First-principles data

gaseous AlMe3(PH3), name: trimethyl(phosphine)aluminium / CCSD(T)//ωB97X-D3(BJ) (remark: not checked against measurements; the ion is at best metastable) / anion vertical electron detachment energy (VEDE): 1.11 eV
gaseous FeO(OH)2, name: dihydroxooxoiron / B2GP-PLYP-D3(BJ)//ωB97X-D3(BJ) (remark: not checked against measurements) / anion vertical electron detachment energy (VEDE): 3.73 eV
gaseous MnI(CO)3, name: tricarbonyliodomanganese / ωB97M-V//ωB97X-D3(BJ) (remark: not checked against measurements; probably a little low, as the bonds to iodine come out too short) / anion vertical electron detachment energy (VEDE): 2.35 eV
gaseous CH2NHMe, name: methylaminomethyl radical / CCSD(T)//ωB97X-D3(BJ) (remark: not checked against measurements; more diffuse functions might bind the anion more; the ion is at best metastable) / anion vertical electron detachment energy (VEDE): 0.11 eV
gaseous Ta(OH), name: hydroxotantalum / CCSD(T)//ωB97X-D3(BJ) (remark: not checked against measurements) / anion vertical electron detachment energy (VEDE): 0.47 eV
gaseous WS, name: tungsten monosulfide / ωB97M-V//ωB97X-D3(BJ) (remark: not checked against measurements; a ground state's spin is unsure; spin-contaminated) / anion vertical electron detachment energy (VEDE): 1.73 eV
gaseous SiH3(iPr-amd), name: (N,N'-diisopropylacetamidinato)silane / r²SCAN-D4//ωB97X-D3(BJ) (remark: not checked against measurements; the ion is at best metastable) / anion vertical electron detachment energy (VEDE): 0.74 eV
gaseous HfI(NMe2), name: (dimethylamido)iodohafnium / CCSD(T)//ωB97X-D3(BJ) (remark: not checked against measurements; spin-contaminated; probably a little low, as the bonds to iodine come out too short) / anion vertical electron detachment energy (VEDE): 0.92 eV
gaseous NOI, name: iodooxonitrogen / CCSD(T)//ωB97X-D3(BJ) (remark: not checked against measurements; not a one-electron transition, so may not be a spectrum's first strong band) / vertical electron detachment energy of the weakly bound anionic fragment complex: 2.97 eV
gaseous RhCl2Br, name: bromodichlororhodium / r²SCAN-D4//ωB97X-D3(BJ) (remark: not checked against measurements; a ground state's spin is unsure; not a one-electron transition, so may not be a spectrum's first strong band) / anion vertical electron detachment energy (VEDE): 4.09 eV
gaseous CoCl(CO)3, name: tricarbonylchlorocobalt / PBE0-D3(BJ)//ωB97X-D3(BJ) (remark: not checked against measurements) / anion vertical electron detachment energy (VEDE): 2.45 eV
gaseous GeHMe2Cl, name: chlorodimethylgermane / CCSD(T)//ωB97X-D3(BJ) (remark: not checked against measurements; the ion is at best metastable) / anion vertical electron detachment energy (VEDE): 2.05 eV
gaseous Hf(CF3)(OMe)3, name: trimethoxo(trifluoromethyl)hafnium / r²SCAN-D4//ωB97X-D3(BJ) (remark: not checked against measurements; the ion is at best metastable) / anion vertical electron detachment energy (VEDE): 1.47 eV
gaseous Fe(CO), name: carbonyliron / B2GP-PLYP-D3(BJ)//ωB97X-D3(BJ) (remark: not checked against measurements) / anion vertical electron detachment energy (VEDE): 0.80 eV
gaseous Ti(OiPr), name: isopropoxotitanium / B2GP-PLYP-D3(BJ)//ωB97X-D3(BJ) (remark: not checked against measurements) / anion vertical electron detachment energy (VEDE): 0.75 eV
gaseous Co(NO), name: nitrosylcobalt / r²SCAN-D4//ωB97X-D3(BJ) (remark: not checked against measurements; not a one-electron transition, so may not be a spectrum's first strong band) / anion vertical electron detachment energy (VEDE): 1.41 eV